[DFT-PBE] PaB2 [P6/mmm, no. 191], (20-21) surface: surface formation energy = 2.61 J/m^2
[DFT-r2SCAN] Ni2YTb2 [C2/m, no. 12] (remark: 4f moments left out): magnetic moment = 0.07 μB per atom
[HSE (32% exact exchange)] Al35Ga10In3N48:C: formation energy relative to the unstrained binary compounds = 43 meV per cation
[DFT-HSE06] SrK2Cl4 [I-42d, no. 122]: computed E_g^dir = 6.56 eV